DFT results

formula; symmetry; system; theory; remark; result
Ni2Au; C2/m; (100) surface, 19.6 Å film; PBE; -; "electronic density of states near the Fermi level (within about 0.2 eV) 1.549 states/eV per atom; spin polarization ratio near the Fermi energy -75.93 %; max. atomic spin moment m_s 0.738 μB"
Mn3Ir(10-10) surface; P63/mmc, hexagonal; t_film = 4.5 Å; PBEsol; doubtful; electronic density of states near the Fermi level (within about 0.2 eV) 1.509 states/eV per atom
NaCl-type ThSb(0 0 1) surface; -; t_film = 15.7 Å; r2SCAN; -; electronic density of states near the Fermi level (within about 0.2 eV) 0.614 states/eV per atom
TiAlAs; Fdd2, orthorhombic; -; PBE; -; electronic density of states near the Fermi level (within about 0.2 eV) 0.357 states/eV per atom
α-NiS; P63/mmc; (10-10) surface, 11.9 Å film; WC; -; electronic density of states near the Fermi level (within about 0.2 eV) 0.724 states/eV per atom
TiWSi4; Amm2; (010) surface, 5.0 Å film; r2SCAN; -; electronic density of states near the Fermi level (within about 0.2 eV) 0.489 states/eV per atom
LiAg3(1 0 0) surface; I4/mmm, tetragonal; t_film = 7.9 Å; PBE+D4; doubtful; electronic density of states near the Fermi level (within about 0.2 eV) 0.440 states/eV per atom
C54 TiSi2; Fddd; -; PBE; -; electronic density of states near the Fermi level (within about 0.2 eV) 0.365 states/eV per atom